First-principles data

crystal	theory	log10 of the hole concentration in cm⁻³	acceptor binding energy [eV]	supersaturation of the dopant [eV]
Be-doped BAs (10^19.67 cm⁻³) grown at 875 °C with an anion share of 0.6	VASP (PBEsol)	19.67	0.0454	-0.0741